Computed values

The etch step (*O)2SiF2 + HF(g) + NH3(g) → (*O)SiF3 + *OH + NH3(g) (HF breaking the Si-O back bond, with NH3 as the proton's relay; once the site has reacted with 1 HF) on F-terminated α-cristobalite SiO<sub>2</sub>(101) (4.9 F nm⁻²) (1.63 nm² supercell) was studied in r2SCAN+rVV10 (remark: not checked against measurements), where its co-adsorption energy of the two reactant molecules (negative if bound) equals -1.10 eV, its ΔE (separated reactants → separated products) equals -0.40 eV, its energy of the separated products relative to the separated reactants for the best site found equals -0.52 eV, its ΔE (separated reactants → adsorbed products) equals -1.30 eV and its desorption energy of the gas-phase product equals 0.90 eV.